Calculations on CdSnO2 (P4mm) (on the lattice of MgSnO2) with PBE+D3(BJ) yield a directionally averaged hole effective mass (harmonic mean) of 1.148 mₑ.